{"compound": "ordered Si0.5Ge0.5", "space_group": "Ama2, No. 40", "system": "+1.6% strain applied along the [100] axis", "method": "r2SCAN", "longest distance from Si to its first shell of neighbours [Å]": 2.421, "mean transverse strain [%]": -0.304}
{"compound": "Ru5NiGe3Si3", "space_group": "Imm2", "system": "+2.4% uniaxial strain along [010]", "method": "r2SCAN", "longest distance from Si to its first shell of neighbours [Å]": 3.023, "mean transverse strain [%]": -0.852}
{"compound": "Ti2SiGeN4O2", "space_group": "P1, No. 1", "system": "-1% isotropic strain within the (001) plane", "method": "PBEsol", "longest distance from Si to its first shell of neighbours [Å]": 1.746, "strain normal to the (001) plane [%]": 0.917}
{"compound": "TaTi3Si4", "space_group": "Pmmm, No. 47", "system": "+3% strain applied along the [100] axis", "method": "PBEsol", "longest distance from Si to its first shell of neighbours [Å]": 2.863, "mean transverse strain [%]": -1.041}
{"compound": "CoIr2NiSi4", "space_group": "Pm, No. 6", "system": "-1.5% isotropic strain within the (001) plane", "method": "PBE", "longest distance from Si to its first shell of neighbours [Å]": 2.724, "strain normal to the (001) plane [%]": 1.369}
{"compound": "TiGeSi", "space_group": "Fdd2, No. 43", "system": "+1.5% strain applied along the [010] axis", "method": "PBEsol", "longest distance from Si to its first shell of neighbours [Å]": 2.810, "mean transverse strain [%]": -0.237}
{"compound": "TiSi2O6", "space_group": "C222, No. 21", "system": "at a pressure of 2 GPa", "method": "PBEsol", "longest distance from Si to its first shell of neighbours [Å]": 1.622, "change in volume [%]": -1.787}
{"compound": "TiNbGeSi3", "space_group": "C2, No. 5", "system": "-0.5% strain applied along the [100] axis", "method": "PBEsol", "longest distance from Si to its first shell of neighbours [Å]": 3.279, "mean transverse strain [%]": 0.080}
{"compound": "ScVSi2", "space_group": "Pmn21, No. 31", "system": "+1% isotropic strain within the (001) plane", "method": "PBE", "longest distance from Si to its first shell of neighbours [Å]": 2.995, "strain normal to the (001) plane [%]": -0.571}
{"compound": "SnGe2Si3N8", "space_group": "C2/m, No. 12", "system": "+2.4% strain applied along the [100] axis", "method": "PBEsol", "longest distance from Si to its first shell of neighbours [Å]": 2.004, "mean transverse strain [%]": -0.448}
{"compound": "HgSiO3", "space_group": "C2/m", "system": "at 4 GPa", "method": "PBE", "longest distance from Si to its first shell of neighbours [Å]": 1.874, "change in volume [%]": -4.493}
{"compound": "SiGe5N8", "space_group": "Pm", "system": "+2.4% biaxial strain in the (001) plane", "method": "PBEsol", "longest distance from Si to its first shell of neighbours [Å]": 1.818, "strain normal to the (001) plane [%]": -2.029}
{"compound": "Sn2Ge3SiN8", "space_group": "C2, No. 5", "system": "+1.2% isotropic strain within the (001) plane", "method": "PBE", "longest distance from Si to its first shell of neighbours [Å]": 1.779, "strain normal to the (001) plane [%]": -0.764}
{"compound": "ordered Ge0.75Si0.25O2", "space_group": "C2, No. 5", "system": "-1% isotropic strain within the (001) plane", "method": "r2SCAN", "longest distance from Si to its first shell of neighbours [Å]": 1.623, "strain normal to the (001) plane [%]": 0.393}
{"compound": "WMoGeSi3", "space_group": "Amm2, No. 38", "system": "+1% isotropic strain within the (100) plane", "method": "PBEsol", "longest distance from Si to its first shell of neighbours [Å]": 2.736, "strain normal to the (100) plane [%]": -0.349}
{"compound": "ordered Sn0.5Ge0.25Si0.25", "space_group": "Pmm2, No. 25", "method": "PBEsol", "longest distance from Si to its first shell of neighbours [Å]": 2.598}
{"compound": "ordered Zr0.5Ti0.5Si", "space_group": "P21/m, No. 11", "system": "+0.8% isotropic strain within the (001) plane", "method": "PBE", "longest distance from Si to its first shell of neighbours [Å]": 2.874, "strain normal to the (001) plane [%]": -0.662}
{"compound": "NdGeSi", "space_group": "Imma, No. 74", "system": "-1.5% isotropic strain within the (001) plane", "method": "PBE", "longest distance from Si to its first shell of neighbours [Å]": 2.472, "strain normal to the (001) plane [%]": 2.316}
{"compound": "HfZrV2Si4", "space_group": "Pmm2, No. 25", "method": "r2SCAN", "longest distance from Si to its first shell of neighbours [Å]": 3.024}
{"compound": "SnSiO4", "space_group": "Cmmm", "method": "PBE", "longest distance from Si to its first shell of neighbours [Å]": 1.881}
{"compound": "PtNiSi2", "space_group": "Pmc21, No. 26", "system": "-2.25% isotropic strain within the (001) plane", "method": "PBE", "longest distance from Si to its first shell of neighbours [Å]": 2.756, "strain normal to the (001) plane [%]": 2.188}
{"compound": "ordered Si0.5Ge0.25Sn0.25", "space_group": "Pmm2, No. 25", "system": "+1% isotropic strain within the (001) plane", "method": "LDA", "longest distance from Si to its first shell of neighbours [Å]": 2.551, "strain normal to the (001) plane [%]": -0.874}
{"compound": "GeSi2O6", "space_group": "C222, No. 21", "method": "PBEsol", "longest distance from Si to its first shell of neighbours [Å]": 1.621}
{"compound": "PdPtNi2Si4", "space_group": "Pm, No. 6", "system": "+4.5% strain applied along the [010] axis", "method": "r2SCAN", "longest distance from Si to its first shell of neighbours [Å]": 2.770, "mean transverse strain [%]": -1.665}
{"compound": "orthorhombic tridymite (SiO2)", "space_group": "C2221", "system": "+1.2% biaxial strain in the (001) plane", "method": "PBE", "longest distance from Si to its first shell of neighbours [Å]": 1.626, "strain normal to the (001) plane [%]": 0.145}
{"compound": "Sn2Si3Ge5", "space_group": "Cm", "system": "+2.4% biaxial strain in the (100) plane", "method": "PBEsol", "longest distance from Si to its first shell of neighbours [Å]": 2.607, "strain normal to the (100) plane [%]": -1.291}
{"compound": "HfSiO4", "space_group": "Cmmm", "method": "PBE", "longest distance from Si to its first shell of neighbours [Å]": 1.893}
{"compound": "ordered Sn0.875Si0.125", "space_group": "Cm, No. 8", "system": "-0.75% isotropic strain within the (001) plane", "method": "PBEsol", "longest distance from Si to its first shell of neighbours [Å]": 2.671, "strain normal to the (001) plane [%]": 0.612}
{"compound": "ordered Hf0.25Ti0.75Si2", "space_group": "C222, No. 21", "system": "-2.4% isotropic strain within the (001) plane", "method": "PBE", "longest distance from Si to its first shell of neighbours [Å]": 3.297, "strain normal to the (001) plane [%]": 0.601}
{"compound": "Si6C5Ge", "space_group": "Cm, No. 8", "system": "-3% isotropic strain within the (010) plane", "method": "PBEsol", "longest distance from Si to its first shell of neighbours [Å]": 2.221, "strain normal to the (010) plane [%]": 1.812}
{"compound": "HfTi2NiSi4", "space_group": "Pm, No. 6", "system": "-0.5% strain applied along the [001] axis", "method": "PBEsol", "longest distance from Si to its first shell of neighbours [Å]": 2.794, "mean transverse strain [%]": 0.181}
{"compound": "Zr2SiPb", "space_group": "Pmn21, No. 31", "system": "-2% strain applied along the [010] axis", "method": "PBEsol", "longest distance from Si to its first shell of neighbours [Å]": 2.835, "mean transverse strain [%]": 0.631}